Within optB88-vdW//r2SCAN+rVV10, a full inhibitor layer of ethanethiol (bound by EtSH → C2H5S* + ½ H2) on pristine Ru(0001) (1.57 nm² periodic slab, molecular surface concentration 6.3 nm⁻²) (remark: r2SCAN+rVV10 missed its lab check on layers' densities and losses) is found to have an average reaction energy per molecule of -1.95 eV and an adsorption reaction energy of the weakest-bound molecule in the layer (negative = exothermic) of -1.19 eV.

Within optB88-vdW//r2SCAN+rVV10, a full inhibitor layer of 1-hexyne (bound by BuCCH + H* → C6H11*) on a-SiO₂ slab with 4.1 surface OH per nm² (1.45 nm² periodic slab, molecular surface concentration 3.4 nm⁻²) (remark: r2SCAN+rVV10 missed its lab check on layers' densities and losses; one patch of a glass that a learned potential made; the slab has a lower form; this layer may not form) is found to have an average reaction energy per molecule of -1.79 eV and an adsorption reaction energy of the weakest-bound molecule in the layer (negative = exothermic) of -1.66 eV.